gas-phase abstraction NbH3Cp2 + CH3 → NbH2Cp2 + CH4 / r2SCAN-D4//ωB97X-D3(BJ) (remark: the same calculation in ωB97M-V missed its lab check on transition metals' reaction enthalpies) / enthalpy of reaction at 298 K -166.8 kJ mol⁻¹
H-terminated Si(111), reaction SnCl2(g) + H* → SnHCl2* (insertion in a surface bond) at a surface Si atom, simulation box cross-sectional area: 1.15 nm2 / transition-state theory on HSE06-D3(BJ)//r2SCAN+rVV10 (remark: not checked against measurements) / lg(r/s⁻¹) per vacant site for reaction from the gas phase at 400 °C and 1 Torr -5.2 / lg(r/s⁻¹) per vacant site for reaction from the gas phase at 600 °C and 1 Torr -3.6 / lg(r/s⁻¹) per vacant site for reaction from the gas phase at 800 °C and 1 Torr -2.6 / lg(r/s⁻¹) per vacant site for reaction from the gas phase at 1000 °C and 1 Torr -1.9 / log10(k/s⁻¹) from the adsorbed state at 400 °C 1.4 / log10(k/s⁻¹) from the adsorbed state at 600 °C 3.9
amorphous In-Ga-Zn oxide (In:Ga:Zn = 2:1:3), O atom (neighbours Zn at 2.00 Å (which has 4 O), In at 2.12 Å (5 O), In at 2.20 Å (4 O), Zn at 2.27 Å (5 O); 2.88 Å from the defect) at an O vacancy (charge 0; the missing O was bonded to 3 In and 1 Zn; nearest metals Zn at 1.9 Å, In at 1.9 Å, In at 2.1 Å, In at 2.3 Å and Ga at 3.3 Å), 1 eV broadening, energy scale calibrated to ZnO's measured peak / r2SCAN with half a core hole (remark: not checked against measurements; a learned potential made the glass) / O K-edge absorption cross section at the 1st of 5 peaks 0.60 Mb / O K-edge absorption cross section at the 2nd of 5 peaks 0.79 Mb / O K-edge XAS peak height (absolute cross section, 3rd of 5 peaks) 0.99 Mb / absolute height of the 4th of 5 oxygen K-edge XAS peaks 1.02 Mb / absolute height of the 5th of 5 oxygen K-edge XAS peaks 0.38 Mb
Si(001) with an overlayer of HfO2, added Cl atom (bonded to 1 Si at 2.14 Å and 1 Hf at 2.73 Å with an angle of 113°; 1.0 Å into the amorphous HfO2 from the interface) at a Si dangling bond (backed by three Si) with added Cl (charge 0; at the interface) in a stack / HSE06 ΔSCF (remark: atoms' shifts narrowly missed their lab check; one small model of the interface) / Si-VBM-referenced Cl 2p3/2 binding energy E_b with single-line calibration to experiment 199.09 eV
complex of F with a Ge dangling bond (three Ge neighbors) in the vicinity of the Ge(001)/GeO2 interface, located in Ge, interface 1 at a distance of 0.8 Å / hybrid DFT (HSE06) (remark: one site in one model; shallow levels aren't counted; a lower structure may be missing) / stable charge state throughout the Ge band gap 0.00 e
atomic I adsorbed on Si-terminated C54-TiSi2(111) precovered with 5.9 I per nm², 1.36 nm² cell / rev-vdW-DF2 (remark: the surface itself rearranges; the layer has a lower arrangement that the search missed) / Bader charge on the adsorbate (net) -0.37 e / ΔΦ_ads -0.08 eV / highest harmonic vibrational frequency of the adsorbate 107 cm⁻¹
V_O near the interface of orthorhombic Hf0.5Zr0.5O2 with its (100) face on amorphous Al2O3, 2.3 Å into the amorphous Al2O3 from interface 1, total charge 0, reaction: the O vacancy + H2 → 2 H on its cations / hybrid DFT (HSE06) (remark: one path at one site in one model; not checked against measurements) / energy of the reaction-path starting point relative to the neutral site and H2 at infinite separation 0.63 eV / apparent reaction barrier measured from the isolated neutral site and gaseous H2 1.52 eV / final-state energy, E_FS, with the bare neutral site and H2 in the gas phase as the energy zero -0.54 eV
tetragonal-phase (P4mm) PbTiO3 (001) capacitor with a SrO-ended SrRuO3(001) lower electrode and a SrO-ended SrVO3(001) upper electrode, shorted, 17 cation planes thick, ending in TiO2, cubic perovskite SrRuO3 and cubic perovskite SrVO3 strained to fit the film, abrupt single-domain model / r2SCAN+rVV10 (remark: not checked against measurements) / lower principal strain of the bottom electrode to fit the film (positive if tensile) -1.0 % / higher principal strain of the bottom electrode to fit the film (positive if tensile) -1.0 % / lower principal strain of the top electrode to fit the film (positive if tensile) 1.5 % / higher principal strain of the top electrode to fit the film (positive if tensile) 1.5 %
interstitial H in amorphous In-W-Zn oxide (In:W:Zn = 3:1:2), 155-atom sample no. 3 / DFT (r2SCAN) (remark: a learned potential made the glass; not checked against measurements; the RPA puts such levels lower in energy) / (+1/-1) transition level below the conduction band minimum (most stable site for each charge state, hydride only for charge -1) -0.65 eV / defect level +1/-1 below E_C (positive = below the CBM), with each charge state at its minimum-energy site -0.31 eV
SiC (P63mc), O on C's site at the C core of the basal 90° Shockley partial, 4H polytype, Burgers vector 1/3⟨1-100⟩, line along ⟨11-20⟩, glide plane (0001), core structure: glide set, with the single-period reconstruction, one defect per 12.3 Å of line / DFT (r2SCAN) (remark: not checked against measurements) / (+2/+1) transition level above the bulk valence band maximum for the defect in bulk material 1.70 eV / (+1/0) transition level above the bulk valence band maximum for the defect in bulk material 1.97 eV
bare WC(0001), ending in W, ordered monolayer of the carboxylic acid C13H26O2 (R-COOH → RCOO* + ½ H2, R = dodecyl), 4.55 molecules per nm², 1 per cell / rev-vdW-DF2 (remark: this kind of calculation missed its lab check; such changes were mostly too negative; a carboxylate has bent over, and binds through its carbon too) / overlayer-induced change in work function ΔW -0.60 eV
the gas-phase dissociative electron attachment e⁻ + Mg(EtCp)(OH) → Mg(OH)⁻ + EtCp / r2SCAN-D4//ωB97X-D3(BJ) (remark: not checked against measurements) / thermochemical threshold E_th(0 K) 2.25 eV